We ran harmonic transition-state theory on rev-vdW-DF2 on the reaction Ru(cymene)(chd)* + O* → Ru(cyclo[C(CH(CH2)(CH3))CHCHC(CH3)CHCH])(chd)* + OH* on Ru(10-15) precovered with 5.9 O per nm² (1.69 nm² cell, chd: 1,3-cyclohexadiene, cymene: p-cymene) (remark: this method missed its lab check on clean surfaces' barriers; the layer rearranges into a higher form than its reference, and a lower one may exist; an adsorbate's ring lies on the surface, and has nearly left its metal; an adsorbed state may be short-lived; it may split as it lands; the barrier may be far too high, as the path may not begin at the reactant's lowest pose; the search may have missed a lower arrangement of the layer; may be too fast, as any rise to the separated fragments isn't counted) and found that its log₁₀(k1/s⁻¹), forward step, per site with θ = 1 for each adsorbed reactant, T = 200 °C is -4.8, its log₁₀(k1/s⁻¹), forward step, per site with θ = 1 for each adsorbed reactant, T = 300 °C is -1.8 and its log₁₀(k1/s⁻¹), forward step, per site with θ = 1 for each adsorbed reactant, T = 400 °C is 0.3. We ran r²SCAN+rVV10 on a Xe atom (bonded to Si of the surface) of reacted XeF2 (split into Xe (on Si) and 2 × F (on Si)) on clean β-Si3N4(0001) slab (coverage 0.67 per nm²) (remark: the surface is metastable, as it has a lower form; other products may be lower) and found that its xenon–silicon bond distance to the surface is 2.86 Å and its vertical offset Δz from the highest non-H atom of the pre-adsorption surface is 2.1 Å.